Simulation summary

Calculations on a neutral Mn self-interstitial (Mn_i) in Sc2TiMnSi2 in P-4m2, #115 (24-atom cell, from the pure elements) with DFT-PBEsol (remark: doubtful) yield a formation energy E_f of 1.91 eV. With PET-OMAD-S (machine-learned potential), we obtain for a neutral Mg interstitial in Ca2MgPt7P3 in I-4m2 (26-atom cell, from the pure elements) a formation energy E_f of -0.04 eV. With HISS, we obtain for Tl incorporated on the Al sublattice (TlAl) (site 2 of 2) in ordered Sc3In0.25Al0.75 in P4/mmm, #123 (1 in 6) a DOS near E_F (about ±0.4 eV) of 1.075 states/eV per atom. With MS-B86bl, we obtain for a neutral H interstitial in NbPt6Sn in P4/mmm (32-atom cell, from the pure elements) (remark: doubtful: it includes the strain energy of another functional's geometry) a formation energy E_f of 1.15 eV.